Formula	Symmetry	System	Functional	Remark	Maximum zone-center phonon frequency (no LO-TO splitting) [cm⁻¹]
AuCu3-type Sn<sub>3</sub>Th	-	-3% isotropic strain within the (001) plane	r²SCAN	without LO-TO splitting	145
orthorhombic Zr<sub>2</sub>CSi	Pmmn	-	PET-MAD-S 1.6 (machine-learned potential)	without LO-TO splitting	569
CoBrCl	-	nanosheet	PBEsol	without LO-TO splitting	250
rhombohedral Mg<sub>2</sub>PI	R3m	-	PET-OMat-S+D3(BJ) (machine-learned potential)	without LO-TO splitting	417
orthorhombic Nb<sub>2</sub>Ta<sub>3</sub>N<sub>5</sub>	Amm2	-	PET-OMAD-S (machine-learned potential)	without LO-TO splitting	562
orthorhombic TiZrSi<sub>2</sub>	Pmmn	-	PET-OMAD-S (machine-learned potential)	without LO-TO splitting	398
rhombohedral SnSi<sub>9</sub>	R3m	-	PET-MAD-S 1.6 (machine-learned potential)	without LO-TO splitting	504
tetragonal Hg<sub>4</sub>CdS<sub>5</sub>	I-4m2	-	rev-vdW-DF2	without LO-TO splitting	264
orthorhombic V<sub>2</sub>F	Fmmm	-	PBEsol	without LO-TO splitting	511
monoclinic Sn<sub>2</sub>CuAg<sub>5</sub>	Pm	-	MACE-MPA-0 (machine-learned potential)	without LO-TO splitting	143
IrWO5	Amm2	-	MACE-MPA-0 (machine-learned potential)	without LO-TO splitting	805
Nb2AuCuSi4	P-4m2	-	PET-MAD-S 1.6 (machine-learned potential)	without LO-TO splitting	358